DFT results

According to rev-vdW-DF2, BH2 adsorbed on Mo(110) precovered with 8.9 Cl per nm² (1.12 nm² cell) (remark: the layer rearranges into a higher form than its reference, and a lower one may exist) has a minimum adsorbate–surface B–Mo distance of 2.19 angstrom, a minimum adsorbate–surface H–Mo distance of 1.87 angstrom and a longest B–H bond in the adsorbed species of 1.30 angstrom.

At the HSE06 on r2SCAN geometries level, an O atom (neighbours Ga at 1.84 Å (which has 3 O), Ga at 1.85 Å (4 O), In at 2.32 Å (5 O); 2.38 Å from the defect) at an O vacancy holding one H (charge -1; as H on metal; the missing O was bonded to 1 In, 1 Ga and 2 Zn; nearest metals In at 1.8 Å, Zn at 2.0 Å, Zn at 2.3 Å, Ga at 2.7 Å and Ga at 3.5 Å) in amorphous mixed oxide of indium, gallium and zinc in the atomic proportions 2:1:1 (remark: such values missed their lab check; a learned potential made the glass; it may ionize in a larger cell; metals trap two of the electrons, and in HSE06 such forms are almost never as stable as charge +1) shows a ¹⁷O quadrupole coupling constant (C_Q) of 4.42 MHz and an EFG asymmetry parameter η of 0.48.

According to RPBE//rev-vdW-DF2, the reaction Co(iPr-amd)2* → Co(CH3CH(CH3)NC(CH3)NC(CH3)CH3)(iPr-amd)* + H* on Co/Si-terminated CoSi(100) (iPr-amd: N,N'-diisopropylacetamidinate) (remark: this method puts whole depositions too far uphill; close to its periodic image, so may depend on the cell's size; may be bound too weakly, as this method favours another spin) has a reaction energy at infinite separation of the adsorbed species of 0.74 eV.

According to HSE06, Pd incorporated on the Si sublattice (PdSi) in sinoite (disilicon dinitride oxide) has an emission FWHM at 300 K for hole capture in charge state -2 of 0.65 eV.

At the r2SCAN level, an O atom (bonded to 1 In, 1 Ga and 1 Zn; 3.03 Å from the defect) at an O vacancy holding one H (charge +1; as H on metal; the missing O was bonded to 1 In and 3 Zn; nearest metals Zn at 1.9 Å, Zn at 2.0 Å, In at 2.0 Å, Zn at 2.8 Å and Zn at 3.3 Å) in InGaZnO4 in the amorphous phase (remark: not checked against measurements; a learned potential made the glass; includes a lasting rearrangement of the glass; without the cell's charged background, about 0.2 eV higher per unit of positive charge; with the core hole its sign may differ) shows an initial-state oxygen 1s core-electron binding energy minus its mean value in the film without defects of 0.18 eV and an initial-state O 1s core-level binding energy shift relative to the same atom in the defect-free structure of 0.17 eV.

At the ωB97X-D3(BJ) level, the pre-reaction complex for the gas-phase abstraction reaction MoO2Br2 + SiCl3 → MoO2Br + SiBrCl3 (multiplicity = 2) shows a length of the Mo–Br bond that is cleaved in the reaction of 2.44 angstrom, a MBO of the Mo–Br bond that breaks in the reaction of 0.96, a r(Si–Br) for the bond made in the reaction of 3.07 angstrom and a Si-Br Mayer bond order (bond formed by the reaction) of 0.13.

According to PBEsol ΔSCF on r2SCAN+rVV10 geometries, a surface Al atom (bonded to 6 Ni and 4 Al, and to Mo of the adsorbate; 0.1 Å above the adsorbate-free surface's top heavy atom; one of 2 alike) beside reacted Mo(CO)6 (split into C5MoO5 (on Al and Ni) and CO (on Ni)) on bare NiAl(110) (coverage 1.08 per nm²) (remark: its lab check passed, but had no case like this; its calibration, in a metal, may not carry over; other products may be lower) has an Al 2p3/2 core-level binding energy relative to EF (calibrated against one experimental peak) of 72.55 eV.

At the DD-r2SCAN level, Hf incorporated on the Si sublattice paired with an interstitial H atom (Hf_Si–H_i) in alpha-quartz silica (space group P3221) (spin state with total moment 0 μB for defect charge +1 and 1 μB for defect charge 0) (remark: one charge is never the lowest (negative U); such values missed their lab check) shows an E_rel (q = +1, from the q = 0 geometry) of 1.89 eV, a Huang–Rhys factor on the q = +1 potential energy surface, starting from the q = 0 structure of 67, an effective phonon energy ħΩ in charge state +1, along the +1/0 configuration coordinate of 24 meV, an E_rel (q = 0, from the q = +1 geometry) of 1.69 eV, a Huang–Rhys factor on the q = 0 potential energy surface, starting from the q = +1 structure of 56 and an effective phonon energy ħΩ in charge state 0, along the +1/0 configuration coordinate of 25 meV.